Calculated properties

Task: estimate the r2SCAN meta-GGA result for Mo substituting for Si at the (112)[1-10] symmetric tilt grain boundary in C11b MoSi2 (most stable site, one antisite atom per 0.82 nm²).
Answer: shortest Mo-Si bond length at the antisite atom 2.40 Å, shortest Mo-Mo bond length at the antisite atom 2.60 Å, Bader charge of the Mo antisite 0.37 e, Mo antisite Hirshfeld magnetic moment 0.00 Bohr magnetons and Voronoi volume of the Mo antisite 16.0 Å3

Task: estimate the r2SCAN meta-GGA result for Mo substituting for Si at the coincidence interface of tetragonal MoSi2(110) with N-terminated wurtzite AlN(000-1) (most stable site, one antisite atom per 0.71 nm², matched at 4:9 surface cells, rotated by 0.1°, AlN strained by -2.8% and -3.1%) (remark: an idealized interface, with no sites tried inside the AlN).
Answer: shortest Mo-Si bond length at the antisite atom 2.48 Å, shortest Mo-Mo bond length at the antisite atom 2.68 Å, Bader charge of the Mo antisite 0.36 e, Mo antisite Hirshfeld magnetic moment 0.00 Bohr magnetons and Voronoi volume of the Mo antisite 15.4 Å3